| compound | system | theory | remark | result |
|---|---|---|---|---|
| amorphous InGaZnO4 of low density (4.75 g/cm³) | O atom (bonded to 1 In, 1 Ga and 1 Zn; 3.59 Å from the defect) at interstitial H (charge -1; as H on metal; nearest metals In at 1.7 Å, In at 3.0 Å, Ga at 3.2 Å, In at 3.3 Å and Zn at 3.6 Å) | HSE06 on r2SCAN geometries | such values missed their lab check; a learned potential made the glass; usually not the lowest form at this charge | C_Q(¹⁷O) -5.22 MHz |
| a-InGaO (In:Ga = 1:1) | O atom (bonded to 3 In and 1 Ga; 3.60 Å from the defect) at interstitial H (charge +1; as a hydroxyl; nearest metals In at 2.6 Å, In at 2.7 Å, In at 2.7 Å, In at 3.0 Å and Ga at 3.0 Å) | DFT-r2SCAN | such values missed their lab check; a learned potential made the glass; includes a lasting rearrangement of the glass | C_Q(¹⁷O) -3.26 MHz; electric-field-gradient (EFG) asymmetry η 0.55 |
| amorphous In-Ga-Zn-O (In:Ga:Zn = 2:1:2) | O atom (bonded to 3 In at 2.05 to 2.10 Å), melt-quench model no. 3, without defects | HSE06 on r2SCAN geometries | such values missed their lab check; a learned potential made the glass | C_Q(¹⁷O) 6.96 MHz |
| amorphous Ga2O3 | O atom (of a hydroxyl; neighbours Ga at 1.84 Å (which has 4 O), Ga at 1.94 Å (3 O); H at 1.044 Å; 1.04 Å from the defect) at interstitial H (charge -1; as a hydroxyl; nearest metals Ga at 2.5 Å, Ga at 2.6 Å, Ga at 2.6 Å, Ga at 2.7 Å and Ga at 3.0 Å) | DFT-r2SCAN | such values missed their lab check; a learned potential made the glass; metals trap two of the electrons, and in HSE06 such forms are almost never as stable as charge +1 | C_Q(¹⁷O) 5.97 MHz; electric-field-gradient (EFG) asymmetry η 0.49 |
| amorphous In-Zn oxide (In:Zn = 2:1) | O atom (bonded to 3 In; 2.88 Å from the defect) at interstitial H (charge -1; as a hydroxyl; nearest metals In at 2.5 Å, In at 2.8 Å, In at 2.8 Å, In at 3.1 Å and In at 3.4 Å) | HSE06 on r2SCAN geometries | such values missed their lab check; a learned potential made the glass; metals trap two of the electrons, and in HSE06 such forms are almost never as stable as charge +1; includes a lasting rearrangement of the glass | C_Q(¹⁷O) 5.36 MHz |
| a-InGaO (In:Ga = 2:1) | O atom (bonded to 2 In and 1 Ga at 1.83 to 2.13 Å), melt-quench model no. 1, without defects | DFT-r2SCAN | such values missed their lab check; a learned potential made the glass | C_Q(¹⁷O) 5.18 MHz; electric-field-gradient (EFG) asymmetry η 0.34 |
| amorphous In-Ga-Zn-O (In:Ga:Zn = 1:3:2) | O atom (of a hydroxyl; neighbours Zn at 2.04 Å (which has 4 O), In at 2.13 Å (5 O), Zn at 2.36 Å (5 O); H at 0.971 Å; 0.97 Å from the defect) at interstitial H (charge +1; as a hydroxyl; nearest metals Zn at 2.4 Å, Zn at 2.5 Å, In at 2.6 Å, Zn at 2.7 Å and Zn at 3.0 Å) | LAK on r2SCAN geometries | such values missed their lab check; a learned potential made the glass | C_Q(¹⁷O) -6.27 MHz; electric-field-gradient (EFG) asymmetry η 0.69 |
| amorphous In-Ga-Zn-O (In:Ga:Zn = 2:1:3) | O atom (bonded to 2 In, 1 Ga and 1 Zn; 3.57 Å from the defect) at interstitial H (charge +1; as a hydroxyl; nearest metals Ga at 2.4 Å, In at 2.6 Å, In at 2.7 Å, In at 2.8 Å and In at 3.1 Å) | LAK on r2SCAN geometries | such values missed their lab check; a learned potential made the glass | C_Q(¹⁷O) -3.22 MHz |